Computed values

ωB97M-V//r2SCAN+rVV10 run on TaCl₅ on 4H-SiC(0001) terminated by one H atom per surface Si atom, coverage 1.02 per nm², intact (remark: not checked against measurements) finished: adsorption energy E_ads (negative = exothermic) = -0.44 eV
r2SCAN+rVV10 run on SiH₃(NiPr₂) on clean Cu(100), coverage 0.99 per nm², intact (remark: this method missed its lab check; at best metastable, as a reacted form is lower in r2SCAN+rVV10) finished: adsorption energy E_ads (negative = exothermic) = -1.36 eV
RPBE//rev-vdW-DF2 run on AlH3(N(CH3)3) adsorbed on Al-terminated RuAl(100) precovered with 7.4 CO per nm², 1.07 nm² cell (remark: the same calculation in rev-vdW-DF2 missed its lab check on clean surfaces) finished: E_ads (negative if bound) = -0.93 eV, weakening of adsorption relative to the clean surface (positive if weaker) = 0.35 eV
optB88-vdW//rev-vdW-DF2 run on CO adsorbed on F-precovered Ru(0001) with 11.8 F atoms per nm², 1.02 nm² cell (remark: the same calculation in rev-vdW-DF2 missed its lab check on clean surfaces) finished: E_ads (negative if bound) = -1.42 eV, weakening of adsorption relative to the clean surface (positive if weaker) = 0.56 eV
RPBE-D3//r2SCAN+rVV10 run on N₂H₄ on the bare (10-10) surface of wurtzite ZnO, coverage 0.75 per nm², intact finished: adsorption energy E_ads (negative = exothermic) = -1.91 eV
optB88-vdW//rev-vdW-DF2 run on AlH(CH3)Cl adsorbed on Al-terminated NiAl(100) (remark: the same calculation in rev-vdW-DF2 missed its lab check) finished: E_ads (negative if bound) = -2.56 eV, formation energy referenced to solid Al and gas-phase CH₄, HCl and H₂ = -2.80 eV
HSE06-D3//r2SCAN+rVV10 run on Ru(EtCp)2 adsorbed on fluorinated rutile TiO2(110), with 5.2 terminal F and 5.2 bridging F per nm², coverage 0.87 per nm², intact (remark: not checked against measurements; the program warned about an electronic state; the gap nearly closes, so it's sensitive to the cell and method; depends on the slab's thickness; the surface is metastable, as it has a lower form) finished: adsorption energy E_ads (negative = exothermic) = -1.17 eV
optB88-vdW//rev-vdW-DF2 run on Si₃H₈ adsorbate on RhSi(011) in the MnP structure type (axis setting b < a < c), Si-terminated and precovered with 8.8 Cl atoms per nm², 1.58 nm² cell (remark: the same calculation in rev-vdW-DF2 missed its lab check on clean surfaces) finished: E_ads (negative if bound) = -0.56 eV
r2SCAN+rVV10 run on CoCp(CO)2 adsorbed on fluorinated bixbyite Y2O3(111), with 3.1 bridging F per nm², coverage 0.52 per nm², intact (remark: not checked against measurements) finished: adsorption energy E_ads (negative = exothermic) = -1.28 eV
RPBE-D3//r2SCAN+rVV10 run on TaCl₅ adsorbed on an amorphous HfO₂ surface carrying 6.7 F per nm², coverage 0.84 per nm², intact (remark: not checked against measurements; one small patch, and a learned potential made the glass; the surface is metastable, as it has a lower form) finished: adsorption energy E_ads (negative = exothermic) = -1.40 eV
rev-vdW-DF2 run on SiH₃N(CH₃)₂ adsorbed on silicon-terminated IrSi(011) (lattice axes b < a < c) with a precoverage of 7.6 Cl per nm², 1.57 nm² cell (remark: this method missed its lab check on clean surfaces; it may split as it lands) finished: E_ads (negative if bound) = -0.45 eV
RPBE-D3//r2SCAN+rVV10 run on RuO₄/hydroxylated bixbyite In₂O₃(111), bridging OH density 3.4 nm⁻², coverage 0.56 per nm², intact (remark: not checked against measurements) finished: adsorption energy E_ads (negative = exothermic) = -0.63 eV